Simulation summary

Calculations on the (01-1) surface of Lu2Cu(SO4)2(TeO3)2 (P-1) (ending in O over O, half a plane of S, O, O and Lu, from the bulk band edges) with DFT-r2SCAN yield an E_vac − E_CBM of 7.0 eV.
Calculations on the (100) facet of CuNiO2 (C2/m) (top layer O, then CuNi, from the bulk band edges) with DFT-HSE06 yield an E_vac − E_CBM of 2.8 eV.
With DFT-r2SCAN, we obtain for the (111) surface of Ba2CaIrO6 (Fm-3m) (ending in half a plane of Ca over Ba, from the bulk band edges) an E_vac − E_CBM of 2.2 eV.
Calculations on the (10-2) surface of CuTi2O2(PO4)2 (P21/c) (ending in O over O and Ti, from the bulk band edges) with DFT-HSE06 yield an E_vac − E_CBM of 4.5 eV.
With DFT-r2SCAN, we obtain for the (0001) surface of Ba3P6O6N8 (P-3) (ending in half a plane of Ba over Ba and 3 O, from the bulk band edges) an E_vac − E_CBM of -1.9 eV.
With r2SCAN+rVV10, we obtain for the (100) facet of As2Cd (I4122) (top layer As, then 2 Cd, from the bulk band edges) an E_vac − E_CBM of 4.7 eV.
With DFT-HSE06, we obtain for the (001) facet of CuInSiTe4 (I-4) (top layer half a layer of Te, then Si, from the bulk band edges) an E_vac − E_CBM of 3.8 eV.
With DFT-r2SCAN, we obtain for the (101) facet of O5TaV (Pnma) (top layer half a layer of O, then Ta, from the bulk band edges) an E_vac − E_CBM of 6.6 eV.
With DFT-HSE06, we obtain for the (001) facet of O3Te (Pnna) (top layer half a layer of O, then Te, from the bulk band edges) an E_vac − E_CBM of 7.8 eV.
Calculations on the (010) facet of Mg3O8V2 (Cmce) (top layer half a layer of MgO2, then VO2, from the bulk band edges) with DFT-HSE06 yield an E_vac − E_CBM of 4.6 eV.
With DFT-HSE06, we obtain for the (110) facet of GaIn7O12 (C2/c) (top layer InO3, then 2 In, from the bulk band edges) an E_vac − E_CBM of 4.2 eV.
With DFT-HSE06, we obtain for the (010) surface of Mg4Te3S (Pmn21) (ending in Mg over Te, from the bulk band edges) an E_vac − E_CBM of 3.0 eV.
With DFT-r2SCAN, we obtain for the (11-20) facet of CaIrO6Sr3 (R-3c) (top layer 2 Sr, then 2 O, from the bulk band edges) an E_vac − E_CBM of 2.3 eV.
With r2SCAN+rVV10, we obtain for the (010) facet of Cd4STe3 (Pmm2) (top layer CdTe, then CdTe and CdTe, from the bulk band edges) an E_vac − E_CBM of 4.5 eV.
Calculations on the (0001) facet of GaInO3 (R-3) (top layer Ga, then 3 O, from the bulk band edges) with DFT-HSE06 yield an E_vac − E_CBM of 4.3 eV.
Calculations on the (10-2) facet of O9Sr3W2 (C2/c) (top layer O, then O and O, from the bulk band edges) with DFT-r2SCAN yield an E_vac − E_CBM of 3.7 eV.